rMS-RPBEl run on CaMg₂Hf₉N₃ (P3̄m1) (remark: doubtful: it includes the strain energy of another functional's geometry) finished: energy of mixing from MgHf3N and CaHf3N in the Pm-3m structure = 18.12 meV/atom